[HSE06 hybrid DFT] zinc-blende gallium monoarsenide (#216), Cr_Ga center, charge 0, spin 3/2, about C3v symmetry, nucleus: As with 4 Ga at 2.45 Å, 6.14 Å from the atom with the most spin, mean of 3 alike (remark: the isotropic part lacks core polarization; in a test radical the isotropic part was over 25% off the all-electron value): smallest-magnitude principal value of the ⁷⁵As hyperfine tensor = 6.66 MHz, ⁷⁵As hyperfine principal component A2 (ordered by magnitude) = 7.12 MHz, largest-magnitude principal value of the ⁷⁵As hyperfine tensor = 7.70 MHz